Calculated properties

[r²SCAN] cubic ScCoNiSn (F4̄3m): modulus of rigidity = 77 GPa, elastic modulus = 195 GPa